{"compound": "μ-Nb6Fe7", "space_group": "R-3m", "method": "DFT-r2SCAN", "shear elastic modulus [GPa]": 91, "Young's modulus [GPa]": 232}
{"compound": "YBi3S6", "space_group": "P21/m", "method": "r2SCAN+rVV10", "shear elastic modulus [GPa]": 19, "Young's modulus [GPa]": 50}
{"compound": "ZnSiAsP", "space_group": "I212121", "method": "DFT-r2SCAN", "shear elastic modulus [GPa]": 54, "Young's modulus [GPa]": 133}
{"compound": "SrAlSiN3", "space_group": "P2_1", "method": "r2SCAN+rVV10", "shear elastic modulus [GPa]": 102, "Young's modulus [GPa]": 256}
{"compound": "RbAgO2", "space_group": "Cmcm", "method": "DFT-r2SCAN", "shear elastic modulus [GPa]": 14, "Young's modulus [GPa]": 36}
{"compound": "ZrMnSi2", "space_group": "Immm", "method": "DFT-r2SCAN", "shear elastic modulus [GPa]": 111, "Young's modulus [GPa]": 261}
{"compound": "TiNi3Al2", "space_group": "P-3m1", "method": "DFT-PBEsol", "shear elastic modulus [GPa]": 74, "Young's modulus [GPa]": 195}
{"compound": "TaCuGa2", "space_group": "I4/mmm", "method": "DFT-r2SCAN", "shear elastic modulus [GPa]": 64, "Young's modulus [GPa]": 169}
{"compound": "Ca2Ir2O7", "space_group": "Fd-3m", "method": "r2SCAN+rVV10", "shear elastic modulus [GPa]": 90, "Young's modulus [GPa]": 231}
{"compound": "BiAsO4", "space_group": "P2_1/c", "method": "DFT-r2SCAN", "shear elastic modulus [GPa]": 42, "Young's modulus [GPa]": 108}
{"compound": "BiCd2AlO6", "space_group": "P2_1/c", "method": "r2SCAN+rVV10", "shear elastic modulus [GPa]": 84, "Young's modulus [GPa]": 217}
{"compound": "Li2Pb5Cl12", "space_group": "C2/m", "method": "r2SCAN+rVV10", "shear elastic modulus [GPa]": 11, "Young's modulus [GPa]": 30}
{"compound": "Eu2CuH6", "space_group": "Fm-3m", "method": "DFT-r2SCAN", "shear elastic modulus [GPa]": 41, "Young's modulus [GPa]": 100}
{"compound": "Mg27PoSe26", "space_group": "Fm-3m", "method": "DFT-r2SCAN", "shear elastic modulus [GPa]": 45, "Young's modulus [GPa]": 110}
{"compound": "Mo2NiP", "space_group": "I-42m", "method": "DFT-r2SCAN", "shear elastic modulus [GPa]": 50, "Young's modulus [GPa]": 141}
{"compound": "AgCdSb", "space_group": "F-43m", "method": "r2SCAN+rVV10", "shear elastic modulus [GPa]": 13, "Young's modulus [GPa]": 36}